glassy InGaZnO4, Ga atom (neighbours O at 1.79, 1.86 and 1.93 Å; H at 1.63 Å; nearest metal Ga at 3.28 Å; 1.63 Å from the defect) at an O vacancy holding one H (charge 0; as H on metal; the missing O was bonded to 2 Ga and 1 Zn; nearest metals Zn at 1.8 Å, Ga at 1.9 Å, Ga at 1.9 Å, Zn at 3.2 Å and In at 3.3 Å)
functional: r2SCAN
remark: not checked against measurements; a learned potential made the glass; it may ionize in a larger cell; this method's Ga and In couplings were 30 to 70% too small in two measured radicals; the isotropic part lacks core polarization; this form is never the stable one in HSE06
isotropic ⁶⁹Ga hyperfine coupling: 78.5 MHz
principal ⁶⁹Ga hyperfine value (smallest in size): 70.3 MHz
principal ⁶⁹Ga hyperfine value (middle in size): 71.7 MHz
principal ⁶⁹Ga hyperfine value (largest in size): 93.5 MHz

glassy Ga2O3, Ga atom (neighbours O at 1.84, 1.84, 1.85 and 1.85 Å; nearest metal Ga at 3.00 Å; 4.59 Å from the defect) at an O vacancy (charge +1; the missing O was bonded to 3 Ga; nearest metals Ga at 1.7 Å, Ga at 1.8 Å, Ga at 2.1 Å, Ga at 3.1 Å and Ga at 3.1 Å)
functional: LAK on r2SCAN geometries
remark: not checked against measurements; a learned potential made the glass; the isotropic part lacks core polarization; this form is never the stable one in HSE06
isotropic ⁶⁹Ga hyperfine coupling: 122 MHz
principal ⁶⁹Ga hyperfine value (smallest in size): 119 MHz
principal ⁶⁹Ga hyperfine value (middle in size): 119 MHz
principal ⁶⁹Ga hyperfine value (largest in size): 128 MHz